DFT results

HSE06 run on Pb₈S₅Se₃ (#8) (remark: doubtful: it includes the strain energy of another functional's geometry) finished: formation energy per atom = -0.6 eV per atom
PBEsol run on BaRh₂P₂ (#139), point defect Ir_Rh, 1 in 10 finished: electronic density of states near the Fermi level (within about 0.4 eV) = 0.609 states/eV per atom
HSE06 run on Ba₂Pd₄GaSb₃ (#115), neutral point defect v_Ba, 30-atom cell finished: electronic density of states near the Fermi level (within about 0.4 eV) = 0.440 states/eV per atom
LDA run on Ti₂InN (#166), point defect Ga_In, 1 in 7 (remark: doubtful: it includes the strain energy of another functional's geometry) finished: substitution energy E_sub = -0.3 eV